At the optB86b-vdW on r2SCAN geometries level, K diffusion by exchange with a vacancy in TiAl3 (titanium trialuminide) (I4/mmm) (substitutional on the Al site, paired with V_Al) (remark: not checked against measurements) shows a solute-vacancy binding energy (positive if they attract) of 0.89 eV.